When a Ga atom (bonded to 4 O; 3.72 Å from the defect) at an O vacancy (charge +2; the missing O was bonded to 2 In and 2 Zn; nearest metals In at 2.4 Å, Zn at 2.4 Å, Zn at 2.5 Å, In at 2.7 Å and Ga at 3.4 Å) in a-InGaZnO<sub>4</sub> at a low density of 5.24 g/cm³ is calculated with DFT-r2SCAN (remark: such values missed their lab check; a learned potential made the glass), the C_Q (e²qQ/h) of ⁷¹Ga is 22.5 MHz and the EFG asymmetry parameter η is 0.59.